DFT results

decomposition of adsorbed SiI<sub>3</sub>N(C(CH<sub>3</sub>)(NCH<sub>3</sub>))(CH<sub>3</sub>) to adsorbed Me-amd and SiI<sub>3</sub> on Si-terminated IrSi(011) (lattice parameters b < a < c), Me-amd: N,N'-dimethylacetamidinate / harmonic transition-state theory on optB88-vdW//rev-vdW-DF2 (remark: the same calculation in rev-vdW-DF2 missed its lab check on barriers; the path may rise further; a lower path, on which other bonds change too, may exist; only an estimate, as no saddle converged; further bonds break past the saddle) / log10 of the backward rate constant in s⁻¹ (300 °C, per site at unit coverages) -9.7 / log10 of the reaction probability per collision from the gas (300 °C) -0.1
an O vacancy with added Cl near the interface of amorphous HfO2 on amorphous In2O3, 2.4 Å into the amorphous In2O3 from interface 1 / HSE06 (remark: one site in one model) / net spin moment (charge state +2) 1 μB / length of the Cl atom's shortest bond, to In (charge state +2) 2.552 Å / intrinsic atomic orbital (IAO) charge of the Cl atom (charge state +2) -0.11 e / largest Hirshfeld spin of one atom, on O (charge state +2) 0.72 μB
monolayer MoS2, etch step Cl2(g) → Cl (held as an anion, near the surface but with no covalent bond to it) + Cl (on 1 S) (Cl2 breaking its Cl-Cl bond), 1.40 nm² slab cell / r2SCAN+rVV10 / Cl-Cl distance at the transition state (a bond that the reaction breaks) 3.25 Å / lower bound on the transition state's imaginary frequency 89 cm-1
Langmuir–Hinshelwood step TiI<sub>2</sub>* + H* → TiI* + HI* on the Al-terminated (110) face of γ-TiAl / harmonic transition-state theory on r2SCAN+rVV10//rev-vdW-DF2 (remark: the same calculation in rev-vdW-DF2 missed its lab check on barriers; the energy of spin polarization is rev-vdW-DF2's; only an estimate, as no saddle converged; the slab's lower magnetic state isn't used) / log10 of the forward rate constant in s⁻¹ (200 °C, per site at unit coverages) -13.6 / log10 of the forward rate constant in s⁻¹ (300 °C, per site at unit coverages) -8.6 / log10 of the forward rate constant in s⁻¹ (400 °C, per site at unit coverages) -5.2 / log10 of the backward rate constant in s⁻¹ (300 °C, per site at unit coverages) 13.1
ZnO (zinc oxide), Ga-for-Zn substitution (GaZn), charge +1, atom: O with 1 Ga at 1.87 Å and 3 Zn at 2.03 to 2.04 Å, 1.9 Å from the defect / r2SCAN / Bader charge of O (ground state) -1.29 e / change in the Bader charge of O (from the perfect crystal) -0.02 e
monoclinic HfO<sub>2</sub> [P2<sub>1</sub>/c], interstitial Mo atom (Mo<sub>i</sub>), spin magnetic moments of 2 and 1 μB in charge states +4 and +3, respectively / DD-r2SCAN (remark: the spin is unsure; an unsure charge correction) / transition level above valence band (+4/+3) 2.43 eV / transition level below conduction band (+4/+3) 4.15 eV
amorphous InZnO_x (In/Zn = 1/2), Zn atom (bonded to 4 O; 2.82 Å from the defect) at interstitial H (charge -1; as a hydroxyl; nearest metals In at 2.6 Å, Zn at 2.7 Å, In at 2.8 Å, Zn at 2.8 Å and Zn at 2.9 Å) / HSE06 on r2SCAN geometries (remark: such values missed their lab check; a learned potential made the glass; metals trap two of the electrons, and in HSE06 such forms are almost never as stable as charge +1; includes a lasting rearrangement of the glass) / quadrupole coupling C_Q of ⁶⁷Zn 14.7 MHz
one H adatom on unsupported pentagonal single-layer PdSe<sub>2</sub> / HSE06 (remark: such sites, shapes and spins missed their lab check) / height of the H atom above the sheet's outer atomic plane (charge 0) 1.56 Å / Bader charge of the H atom (charge 0) -0.08 e / net spin moment (charge -1) 0.0 μB / distance from the H atom to its nearest neighbour, Se (charge -1) 1.50 Å / height of the H atom above the sheet's outer atomic plane (charge -1) 1.53 Å / Bader charge of the H atom (charge -1) -0.14 e
amorphous SiO<sub>2</sub> surface model (OH coverage = 4.1 nm⁻²), band of the N-C stretch of CH3 bonded to N (mixed with the C-C stretch of CH3 bonded to C; 2 modes per cell) at the reacting site after the step O-H* + O-Hf(NEtMe)3* → (O)2Hf(NEtMe)2* + HNEtMe (earlier: Hf(NEtMe)4 binds at O-H and loses NEtMe as HNEtMe), 1.5 nm² per periodic cell / r2SCAN+rVV10 (remark: one small patch, and a learned potential made the glass; the product may have lower forms) / mean length of the stretching bonds 1.456 Å / Cartesian force constant between the bond's two atoms (along the bond) 19.5 eV/Å² / share of the named motion in the band 24 %
Al2O3 on Al0.25Ga0.75N(0001), O atom (bonded to 3 Al at 1.86 to 1.91 Å; 2.4 Å from the defect's centre; 1.3 Å into the amorphous Al2O3 from the interface at the N face (000-1) of Al0.25Ga0.75N) at an O vacancy (charge +2; 3.2 Å into the amorphous Al2O3 from the interface at the N face (000-1) of Al0.25Ga0.75N) in a stack / HSE06 ΔSCF (remark: atoms' shifts narrowly missed their lab check; one small model of the interface; the glass has partly ordered; includes a wider rearrangement of the stack; atoms move off their sites; not converged with the cell's size) / core-level O 1s binding-energy shift (relative to the same atom without the defect) 0.76 eV
gaseous TiH(NHMe)3, name: hydridotris(methylamido)titanium / ωB97X-D3(BJ) / Ti-H distance (center to ligand) 1.720 Å / Ti-N distance (center to ligand) 1.878 Å / H-Ti-N angle 106 degrees / smallest N-Ti-N angle 112 degrees / largest N-Ti-N angle 113 degrees
AlN (wurtzite, P6_3mc), (0001) film, biaxial in-plane strain of +3% / r2SCAN (remark: not checked against measurements) / lattice constant a 3.200 Å / lattice constant c 4.888 Å